DFT results

r²SCAN run on tetragonal AsBi2In4P in I-4, tetragonal, biaxially strained by +0.75% in the (001) plane finished: out-of-plane strain ε⊥ for the (001) orientation = -0.849 %
r²SCAN run on tetragonal N2SiZn in I-42d, tetragonal, biaxially strained by -1.2% in the (001) plane finished: out-of-plane strain ε⊥ for the (001) orientation = 1.293 %
r²SCAN run on Ca2SSe in P4/mmm, +0.75% biaxial strain in the (001) plane finished: out-of-plane strain ε⊥ for the (001) orientation = -0.253 %
r²SCAN run on tetragonal Cr4Ru in I4/m, tetragonal, biaxially strained by +2% in the (001) plane finished: out-of-plane strain ε⊥ for the (001) orientation = -1.481 %
r²SCAN run on tetragonal Ge2Rh2Ti in I4/mmm, tetragonal, biaxially strained by +1% in the (001) plane finished: out-of-plane strain ε⊥ for the (001) orientation = -0.843 %
r²SCAN run on tetragonal BaSe4W in I4_1/amd, tetragonal, biaxially strained by -2% in the (001) plane finished: out-of-plane strain ε⊥ for the (001) orientation = 0.923 %
r²SCAN run on tetragonal Sc2Te in I4/mmm, tetragonal, biaxially strained by +1.5% in the (001) plane finished: out-of-plane strain ε⊥ for the (001) orientation = -1.158 %
r²SCAN run on L10 PtV, biaxially strained by +2% in the (001) plane finished: out-of-plane strain ε⊥ for the (001) orientation = -1.410 %
r²SCAN run on tetragonal scheelite BiVO4 in I41/a, +2% biaxial strain in the (001) plane finished: out-of-plane strain ε⊥ for the (001) orientation = -2.107 %
r²SCAN run on tetragonal Al3CoNiRu in P4mm, tetragonal, biaxially strained by -1% in the (001) plane finished: out-of-plane strain ε⊥ for the (001) orientation = 0.757 %
r²SCAN run on Sc2Zr2FeRuCo2 in I4mm, +1.2% biaxial strain in the (001) plane finished: out-of-plane strain ε⊥ for the (001) orientation = -0.619 %
r²SCAN run on tetragonal InN4ScY2 in P4/mmm, tetragonal, biaxially strained by +1.5% in the (001) plane finished: out-of-plane strain ε⊥ for the (001) orientation = -0.859 %